Calculated properties

| formula | symmetry | theory | CBM effective mass [mₑ] |
|---|---|---|---|
| NaBC | P-6m2 | PBEsol+D3(BJ) | 0.33 |